First-principles data

According to optB88-vdW//rev-vdW-DF2, CH3C(CH2)C(CH3)CHO* + O* → CH3C(CH)C(CH3)CHO* + OH* on Ru(10-15) (remark: the same calculation in rev-vdW-DF2 missed its lab check) has an activation barrier from the separately adsorbed reactants of 2.03 eV.
At the optB88-vdW//rev-vdW-DF2 level, MoCl4* + B* → MoCl3* + BCl* on Mo(321) (remark: the same calculation in rev-vdW-DF2 missed its lab check; a lower path, on which other bonds change too, may exist; a reactant or product has no intact minimum) shows an activation barrier from the separately adsorbed reactants of 1.05 eV.